{"formula": "gas-phase reaction V(OtBu)4 → V(OtBu)3 + OtBu", "xc": "PBE0-D3(BJ)", "V-O distance to the leaving ligand in the reactant [Å]": 1.772, "total Wiberg-Mayer bond order to the leaving ligand": 0.94, "relaxed force constant of the bond that breaks [N/m]": 371, "Bader charge on the leaving ligand in the reactant [e]": -0.54, "electronic dissociation energy to unrelaxed fragments [kJ/mol]": 400}